DFT results

HSE06 run on TiP-type HfP in P63/mmc, no. 194 finished: calculated E_gap = 0.0 eV
revPBE0 run on beta-HfBaP2O8, -1.5% biaxial strain in the (0001) plane finished: calculated E_gap = 7.2 eV
r2SCAN run on YO2 in C2/m, on the lattice of LaO2 finished: calculated E_gap = 3.8 eV
HSE06 run on Mo4S7Te in R3m (remark: doubtful: the run may have ended in a false, metastable or unconverged electronic or spin state) finished: calculated E_gap = 0.0 eV
HSE06+D3(BJ) run on trigonal Ti3S2Se4 in P3m1, no. 156, -1% biaxial strain in the (0001) plane finished: calculated E_gap = 0.0 eV
HSE06 run on rhombohedral Al3Ga4PAs6 in R3m, no. 160, +1.5% uniaxial strain along [0001] finished: calculated E_gap = 1.7 eV
TASK run on MgZnSe2 in R-3m, +2% biaxial strain in the (0001) plane, other dimensions held finished: calculated E_gap = 1.8 eV
PBEsol+DMFT run on tetragonal RhCaSi3 in I4mm, no. 107 finished: calculated E_gap = 0.0 eV
DD-PBE0+SOC run on tetragonal HgBeSi2P4 in I-4, no. 82 finished: calculated E_gap = 1.7 eV
WC run on Mg2ZnSTe2 in Imm2 finished: calculated E_gap = 1.5 eV
SCAN+rVV10 run on CdTe in R3m finished: calculated E_gap = 1.0 eV; vs lab value: CdTe (F-43m): band gap = 1.56 eV (bulk)
HSE06 run on Ag2ZnGeTe4 in I-4, +3.6% shear strain between [100] and [001] finished: calculated E_gap = 0.8 eV